{"compound": "Al₂SrSe₄", "space_group": "#15", "method": "r2SCAN", "density [g/cc]": 3.89, "energy relative to competing phases [meV/atom]": 109, "cohesive energy [eV/atom]": 4.10}